DFT results

| Compound | Space group | Method | Calculated minimum vertical gap between the valence and conduction bands [eV] |
|---|---|---|---|
| K5AlO4 | #61 | HSE06 | 3.94 |